Cu$_3$Ni in Pm$\bar{3}$m, #221 by r2SCAN meta-GGA -> intraband plasma frequency 6.24 eV, v$_F$,rms 6.02 ×10⁵ m/s, bulk resistivity × electron mean free path 7.91 ×10⁻¹⁶ Ω m²